The reaction O-H* + ZnMe2 → O-ZnMe* + CH4 (first ligand exchange) on α-cristobalite SiO$_2$(101) slab with 4.9 single Si–OH groups per square nanometer of surface (periodic cell with a 1.63 nm² cross section) was studied in r²SCAN+rVV10, where its E$_{HOMO}$ − E$_{vac}$ of the slab after the reaction step with any gaseous product removed equals -7.23 eV, its energy of the slab's lowest unoccupied state relative to the vacuum level after reaction and removal of any gas-phase product equals -1.44 eV and its change in slab dipole per cell along the outward normal from before to after the step, once any volatile product has left equals 0.20 e Å.